{"compound": "indium vacancy near the interface between Al2O3 and As-terminated In0.5Ga0.5As(001)", "system": "In0.5Ga0.5As side of interface 2, 5.4 Å in, lower (001) face of In0.5Ga0.5As with As termination against Al2O3, 4 As first neighbours", "method": "HSE06 hybrid DFT", "remark": "one site in one model; a metastable level; the defect moves or rebonds away from this site; this method missed its lab check", "trap energy ET − EV for the +3/+2 transition, with respect to the In0.5Ga0.5As valence band [eV]": 0.03, "(+3/+2) charge transition level below the CBM of In0.5Ga0.5As [eV]": 0.48, "+3/+2 trap level above the valence band edge of amorphous Al2O3 [eV]": 3.62, "depth of the (+3/+2) defect level below the conduction band edge of amorphous Al2O3 [eV]": 1.82, "trap energy ET − EV for the +1/0 transition, with respect to the In0.5Ga0.5As valence band [eV]": 0.49, "(+1/0) charge transition level below the CBM of In0.5Ga0.5As [eV]": 0.03}
{"compound": "In vacancy near the interface of pseudomorphic In0.5Ga0.5As on InP(001)", "system": "2.2 Å inside the In0.5Ga0.5As layer from interface no. 1, 4-fold As coordination", "method": "TASK", "remark": "one site in one model; a metastable level in HSE06; a broken-symmetry spin state; the same calculation in HSE06 missed its lab check", "trap energy ET − EV for the -1/-2 transition, with respect to the In0.5Ga0.5As valence band [eV]": 0.30}